At the HSE06 on r²SCAN geometries level, an O atom (bonded to 1 In, 1 Ga and 2 Zn; 3.15 Å from the defect) at an O vacancy holding two H (charge 0; as two H on metals; the missing O was bonded to 1 Ga and 2 Zn; nearest metals Zn at 1.5 Å, Zn at 2.7 Å, Zn at 2.8 Å, Zn at 3.5 Å and Ga at 3.5 Å) in InGaZnO₄ in the amorphous state (remark: such values missed their lab check; a learned potential made the glass; the structure isn't a minimum in HSE06; includes a lasting rearrangement of the glass) shows a ¹⁷O NMR quadrupolar coupling parameter C_Q of 4.68 MHz.